Computed values

Crystal & Space group & System & Method & Remark & Result \\
\hline
excess Ir atom in non-crystalline GeSe2 & - & Fermi level at mid-gap & PBEsol on r2SCAN geometries & not checked against measurements; a learned potential made the glass; the guest binds to a flaw of the glass in some cells & ground-state charge state 1 e \\
InP & F-43m & substitutional Mg on the In site at the P-core 30° Shockley partial, Burgers vector 1/6⟨112⟩, line along ⟨110⟩, glide plane (111), core structure: glide set, with its core atoms paired along the line, one defect per 16.7 Å of line & HSE06 on r2SCAN geometries & not checked against measurements & most stable charge state at the dislocation core with the Fermi level at mid-gap -1 e; most stable charge state in the bulk with the Fermi level at mid-gap -1 e \\
GaAs & F-43m & Ni on Ga's site at the Ga core of the Lomer edge dislocation, Burgers vector 1/2⟨110⟩, line along ⟨110⟩, glide plane (001), core structure: 5/7 ring, one defect per 16.0 Å of line & HSE06 on r2SCAN geometries & not checked against measurements; the crystal between the cell's cores is strongly sheared & stable q (core site, EF 47% of the way from VBM to CBM) -1 e; most stable charge state in the bulk with the Fermi level 47% of the way up the gap -1 e; ε(0/-1) − E_VBM in the bulk 0.11 eV; ε(-1/-2) − E_VBM in the bulk 1.26 eV \\
SiC & P63mc & interstitial He at the C core of the basal 30° Shockley partial, 4H polytype, Burgers vector 1/3⟨1-100⟩, line along ⟨11-20⟩, glide plane (0001), core structure: glide set, with its core atoms paired along the line, one defect per 12.3 Å of line & HSE06 on r2SCAN geometries & not checked against measurements & most stable charge state at the dislocation core with the Fermi level at mid-gap 0.00 e; most stable charge state in the bulk with the Fermi level at mid-gap 0.00 e \\
excess Ir atom in non-crystalline MgSiO3 & - & Fermi level at mid-gap & DFT (r2SCAN) & not checked against measurements; a learned potential made the glass & ground-state charge state 0.00 e \\
an extra Co atom in amorphous SiO2 with one OH group to six Si & - & Fermi level at mid-gap & HSE06 on r2SCAN geometries & not checked against measurements; the glass is a bond-switching model & ground-state charge state 1 e \\
GaN & P6_3mc & N-site Se at an a+c mixed threading dislocation (TMD), Burgers vector 1/3⟨11-23⟩, line along [0001], glide plane (1-100), lowest core structure found, one defect per 10.4 Å of line & HSE06 on r2SCAN geometries & not checked against measurements & most stable charge state at the dislocation core with the Fermi level at mid-gap 1 e; most stable charge state in the bulk with the Fermi level at mid-gap 1 e; ε(+1/0) − E_VBM,bulk at the core 1.69 eV; ε(0/-1) − E_VBM,bulk at the core 2.17 eV \\
single Sn interstitial in H-free a-SiOC containing 9% C & - & Fermi level at mid-gap & DD-PBE0 on r2SCAN geometries & not checked against measurements; the glass is a bond-switching model; no lower charge was tried & ground-state charge state 0.00 e \\
an extra Ni atom in amorphous InGaZnO4 & - & Fermi level at mid-gap & DFT (r2SCAN) & not checked against measurements; a learned potential made the glass & ground-state charge state 2 e \\